Computed values

At the sX-LDA level, InGaBP₃ in P6₃mc, hexagonal ((0001)-plane biaxial strain: -2%) shows a theoretical band gap of 0.2 eV.
According to DFT (PBEsol), Ba₂ZrGeO₆ in Fm3̄m, cubic has a softest optical mode frequency at q = 0 (negative if unstable) of 126.3 1/cm, a lattice thermal conductivity at 300 K, averaged over x, y and z of 9.286 W m⁻¹ K⁻¹ and an orientation-averaged phonon thermal conductivity at 300 K for isotopically pure material of 9.413 W m⁻¹ K⁻¹.
According to r2SCAN meta-GGA, Ba3SrIn4N4 in I4mm has a ΔHf of -0.5 eV/atom.
According to HSEsol, ZnRuAs in P4/nmm, tetragonal has a cell volume per atom of 15 Å³ per atom.
According to DFT (PBEsol), Nb₂C in P3̄m1, trigonal ((101̄0)-plane biaxial strain: +0.8%) (remark: without LO-TO splitting) has a highest Γ-point phonon frequency of 648 1/cm.
At the HSE06 hybrid DFT level, Nb₂ReZn in P4/mmm, tetragonal shows a stiffness matrix element C13 of 178.1 GPa, a stiffness matrix element C33 of 192.7 GPa, a stiffness matrix element C44 of 109.3 GPa, a Poisson's ratio (Voigt–Reuss–Hill average) of 0.332, a polycrystalline longitudinal sound velocity of 5.144 km/s and a shear sound speed (polycrystalline) of 2.578 km/s.
According to DFT (PBEsol), Mg₂HgZn₂Te₅ in R3m, rhombohedral has a bulk modulus of 42 GPa.
At the r2SCAN+D4 level, AgSeO3 in P21/m (+4.5% biaxial strain in the (001) plane) shows an energy relative to the unstrained structure of 19.74 meV atom⁻¹ and a mean in-plane stress (negative in compression) of 5.253 GPa.